First-principles data

| formula | space group | case | functional | calculated band gap [eV] | observed |
|---|---|---|---|---|---|
| W2SeTe3 | P3m1, trigonal | ε_[11-20] = -2.4%, uniaxial | PBE0 | 1.84 | - |
| Sr2BiNbO6 (strontium bismuth niobium oxide) | I4/m, tetragonal | - | LDA | 2.10 | - |
| rock-salt silver(I) chloride | Fm-3m, cubic | ε_[001] = -1.6%, uniaxial | GFN1-xTB (tight binding) | 1.80 | unstrained AgCl (Fm-3m): band gap 3.2 eV (298 K) |
| SrCaZr2O6 (strontium calcium zirconium oxide) | Imm2, orthorhombic | lattice parameters set to SrCaRu2O6 values | PBEsol | 3.86 | - |